Computed values

| compound | symmetry | system | functional | result |
|---|---|---|---|---|
| BaLaTe₂ | C2/m | - | vdW-DF3-opt2 | density of electronic states g(E) within roughly 0.4 eV on either side of the Fermi level 0.492 states/eV per atom |
| anhydrous magnesium sulfate | I-4 | uniaxial strain ∥ [001]: -0.5% | HSE06 hybrid DFT | computed direct band gap 7.437 eV; energy difference ΔE with respect to the unstrained lattice -0.023 meV atom⁻¹; uniaxial stress σ (positive in tension) -0.130 GPa |